LAK on r2SCAN geometries run on InGaZnO₄ in a low-density amorphous state at 4.75 g/cm³, O atom (bonded to 2 Ga and 1 Zn; 2.08 Å from the defect) at an O vacancy holding two H (charge +2; as one H on metal and a hydroxyl; the missing O was bonded to 2 In, 1 Ga and 1 Zn; nearest metals Ga at 1.9 Å, In at 2.2 Å, In at 2.6 Å, Zn at 2.6 Å and Zn at 3.5 Å) (remark: such values missed their lab check; a learned potential made the glass) finished: ¹⁷O quadrupolar coupling constant C_Q = -4.11 MHz